DFT results

formula	case	functional	remark	result
the reaction Si(CH3)(OC(CF3)(CHC(CF3)(O)))* → hfac* + SiCH3* on Ru(0001)	hfac: hexafluoroacetylacetonate	RPBE//rev-vdW-DF2	-	energy barrier for the surface reaction from the adsorbed initial state 0.24 eV
the reaction N2H4* → 2 NH2* on Mo(110) precovered with 1.7 (Cp) per nm²	1.75 nm² cell	RPBE//rev-vdW-DF2	-	energy barrier for the surface reaction from the adsorbed initial state 0.22 eV; E$_a$ of the reverse step, with the products adsorbed apart as the reference 2.88 eV
CH$_3$N(C)CH$_2$CH$_2$NC* → CH$_3$N(C)CH$_2$CHNC* + H* on Al/Co-terminated CoAl(110)	-	r²SCAN+rVV10//rev-vdW-DF2	the same calculation in rev-vdW-DF2 missed its lab check; the slab's lower magnetic state isn't used	energy barrier for the surface reaction from the adsorbed initial state 1.43 eV
the reaction Mo((CH3)3CN)2(NH2)* → Mo((CH3)3CNH)((CH3)3CN)(NH)* on Mo/N-terminated β-Mo2N(001)	-	r²SCAN+rVV10//rev-vdW-DF2	the same calculation in rev-vdW-DF2 missed its lab check; the program warned about an electronic state	energy barrier for the surface reaction from the adsorbed initial state 1.44 eV
decomposition of surface-bound CH$_3$C to surface-bound CH$_2$C and hydrogen adatom on Pt(111)	-	r²SCAN+rVV10//rev-vdW-DF2	the same calculation in rev-vdW-DF2 missed its lab check	energy barrier for the surface reaction from the adsorbed initial state 1.00 eV
reaction SiH* → H* + Si* on Mo/Si-terminated tetragonal MoSi2(110)	-	r²SCAN+rVV10//rev-vdW-DF2	the same calculation in rev-vdW-DF2 missed its lab check	energy barrier for the surface reaction from the adsorbed initial state 0.30 eV
loss of one F atom from adsorbed SiHF$_2$ to the surface, forming SiHF* and F*, on Si-terminated NiSi$_2$(111)	-	RPBE//rev-vdW-DF2	-	energy barrier for the surface reaction from the adsorbed initial state 1.04 eV
Ta(CH$_3$)$_3$Cl* dissociation to Ta(CH$_3$)$_2$Cl* + CH$_3$* on Al$_3$Ta(110)-Al	-	optB88-vdW//rev-vdW-DF2	the same calculation in rev-vdW-DF2 missed its lab check	energy barrier for the surface reaction from the adsorbed initial state 0.57 eV